Simulation summary

Ge(100)-(2×1), with one OH and one H on each dimer, and every OH on the same side of the row, etch step (*Ge)2(*GeH)Ge(OH) + HCl(g) → (*Ge)2(*GeH)GeCl + H2O(g) (HCl replacing OH), at the Ge that starts bonded to O at 1.80, Ge at 2.44, Ge at 2.45 and Ge at 2.52 Å, whose 1.80 Å bond breaks, 1.28 nm² cell; transition-state theory on HSE06-D3(BJ)//r2SCAN+rVV10 (remark: r2SCAN+rVV10 missed its lab check on barriers; a higher saddle may lie on the way; a proton is already shared or passed in the adsorbed state; the saddle covers only a later part of the step); log10(k/s⁻¹) for barrier crossing from the adsorbed state at 25 °C 9.1; log10(k/s⁻¹) for barrier crossing from the adsorbed state at 250 °C 10.8; log10(k/s⁻¹) for barrier crossing from the adsorbed state at 600 °C 11.7
otherwise H-covered 4H-SiC(000-1), reaction PH3(g) → PH2* + H* (dissociative adsorption) at two neighbouring top atoms (bare C and bare C), 0.98 nm² cell; transition-state theory on ωB97M-V//r2SCAN+rVV10 (remark: r2SCAN+rVV10 missed its lab check on barriers; a spin crossing wasn't calculated); log10(k/s⁻¹) from the adsorbed state at 1100 °C 12.3; log10(k/s⁻¹) from the adsorbed state at 1350 °C 12.3; log10(k/s⁻¹) from the adsorbed state at 1600 °C 12.3
hydroxylated m-HfO$_{2}$($\bar{1}$11) (2.3 terminal OH nm⁻², 2.3 bridging OH nm⁻²), reaction O-H* + SiH3Cl → O-SiH3* + HCl (first ligand exchange), simulation cell of area 1.31 nm²; transition-state theory on rev-vdW-DF2//r2SCAN+rVV10 (remark: r2SCAN+rVV10 missed its lab check on barriers; a higher saddle may lie on the way; a lower path may exist; other bonds change too); log10(k/s⁻¹) from the adsorbed state at 400 °C 5.4
clean aluminum (111) surface, reaction AlHMe2 → AlMe2* + H* (dissociative adsorption), surface supercell of 1.10 nm²; transition-state theory on r2SCAN+rVV10 (remark: this method missed its lab check on barriers); log10(k/s⁻¹) from the adsorbed state at 100 °C 5.2; log10(k/s⁻¹) from the adsorbed state at 200 °C 7.1; log10(k/s⁻¹) from the adsorbed state at 300 °C 8.3; log10(k/s⁻¹) from the adsorbed state at 400 °C 9.1